Calculated properties

InN [P63/mmc] by TPSS -> energy difference ΔE with respect to the wurtzite phase 282.1 meV/atom